Computed values

Crystal  Case  Theory  Remark  Em into a neighbouring V_Ti [eV]
Na at an Ti site in a-TiSi  averaged over the different sites  RPBE on r²SCAN geometries  not checked against measurements; a learned potential made the glass; only 2 sites gave a value; sites were chosen for an easy hop of the host's atom  0.35